First-principles data

rigid-ion Morse (force field) gives Ba2ZrSnO6 [Fm-3m] (2 GPa) a volume of 14.2 Å³/atom.